Simulation summary

| formula | space group | system | method | remark | result |
|---|---|---|---|---|---|
| solid Cu2(C10H19N2)2 (C10H19N2 has SMILES CC(C)(C)N=C1CCC(C)(C)[N-]1) | - | molecular crystal, space group P21/c, 2 formula units per primitive cell | rev-vdW-DF2 | - | calculated density 1.420 g/cc; unique-axis cell parameter 9.354 Å; lowest optical phonon frequency ω_opt(Γ) 20 cm^-1 |
| ZrO2 (polar orthorhombic, No. 29) doped with Lu and Nb on 6.25% and 6.25% of the cation sites respectively | - | 0 GPa, Zr28Lu2Nb2O64 quasirandom supercell, single configuration | r2SCAN+rVV10 | - | crystal density 6.298 g/cc; effective phonon frequency of the polar modes 302 cm^-1 |
| solid Mo(C5H4tBu)2Cl2 | - | molecular crystal, space group P21 | rev-vdW-DF2 | - | calculated density 1.575 g/cc; unique-axis cell parameter 10.365 Å; lowest optical phonon frequency ω_opt(Γ) 25 cm^-1 |
| FeSi2 in amorphous form | - | melt-quenched, begun with parallel moments | PBEsol | a learned potential made the glass | volumetric mass density 4.94 g/cc; volume change from the P4/mmm crystal with as many atoms (uncertain by 0.5 points or more) 2.8 % |
| Gd,Si-codoped m-ZrO2 (P21/c), 12.5% Gd and 6.25% Si per cation site, compensating V_O on 3.12% of O sites | - | 0 GPa, Zr26Gd4Si2O62 quasirandom supercell, single configuration | r2SCAN+rVV10 | - | crystal density 5.881 g/cc; effective phonon frequency of the polar modes 331 cm^-1 |
| solid C2H8GeO (SMILES CO[CH2][GeH3]) | - | molecular crystal, space group Pna21, 8 formula units per primitive cell, hypothetical packing copied from the Si analogue | rev-vdW-DF2 | - | calculated density 1.654 g/cc; min(a, b, c) 4.523 Å; lattice constant along the cell axis of intermediate length 7.240 Å; largest lattice constant 29.615 Å |
| t-ZrO2:Be (P42/nmc) with 3.12% Be on the cation sublattice and 1.56% charge-compensating V_O on the O sublattice | - | 0 GPa, Zr31BeO63 quasirandom supercell, single configuration | r2SCAN+rVV10 | - | crystal density 5.961 g/cc |
| polar o-Hf0.5Zr0.5O2 with 6.25% of the cations replaced by Sn | - | (001) growth plane, +2% biaxial strain, disorder represented by a single quasi-random Hf15Zr15Sn2O64 supercell | r2SCAN+rVV10 | - | crystal density 7.976 g/cc; effective phonon frequency of the polar modes 285 cm^-1 |
| La-doped monoclinic HfO2 (P21/c) with La on 6.25% of cation sites and charge-compensating vacancies on 1.56% of O sites | - | εxx = εyy = -3% referred to the polar phase's (111) plane, this phase's own lowest-energy orientation, one SQS realization, Hf30La2O63 | r2SCAN+rVV10 | - | crystal density 10.127 g/cc; effective phonon frequency of the polar modes 330 cm^-1 |
| tetragonal polymorph of HfO2 (P42/nmc) | - | epitaxial constraint: polar phase (001), biaxial strain 0%, orientation chosen by lowest energy for this phase | r2SCAN+rVV10 | - | crystal density 10.553 g/cc; effective phonon frequency of the polar modes 138 cm^-1 |
| solid Co(C8H12)(C9H7) (C8H12 has SMILES CC1=C(C)C(C)=C1C, C9H7 has SMILES c1cc[c-]2cccc2c1) | - | molecular solid, space group P21, 2 formula units in the primitive cell | rev-vdW-DF2 | - | calculated density 1.405 g/cc; unique-axis cell parameter 7.822 Å; lowest optical phonon frequency ω_opt(Γ) 36 cm^-1 |
| N-substituted o-Hf0.5Zr0.5O2 (Pca2₁, polar) with N on 3.12% of anion sites and compensating vacancies on 1.56% of O sites | - | (001) growth plane, 0% biaxial strain, disorder represented by a single quasi-random Hf16Zr16O61N2 supercell | r2SCAN+rVV10 | - | crystal density 8.213 g/cc; effective phonon frequency of the polar modes 312 cm^-1 |
| Ta2N | No. 164 | randomly distributed B_N substitutional defects, 3.0 defects per 100 lattice sites, i.e. 9% of the N sublattice | PBEsol | - | crystal density 15.7 g/cc; volume dilatation referred to a perfect lattice of as many sites (uncertain by no less than 0.5 percentage points) 0.7 % |
| Al3Ir | No. 194 | disorder due to antisite defects, long-range order parameter S = 0.00, with 1 fully ordered and 0 fully disordered | PBEsol | the perfect host distorts too; the lattice partly rebuilt itself on relaxing; a cell changed shape, which a film might not allow; not fully relaxed | crystal density 7.18 g/cc; volume dilatation referred to a perfect lattice of as many sites (uncertain by no less than 0.5 percentage points) 3.6 % |
| wurtzite GaN with Lu on 41.7% of the cation sites | - | stress-free, one quasi-random Ga28Lu20N48 cell | r2SCAN+rVV10 | - | crystal density 7.989 g/cc; ω_eff,⊥ of the polar phonons (⊥ c) 499 cm^-1; effective IR-active phonon frequency for E ∥ c 433 cm^-1 |
| amorphous Ti47N33O20 | - | without spin | RPBE on rescaled r2SCAN cells | not checked against measurements; a learned potential made the glass | volumetric mass density 4.50 g/cc |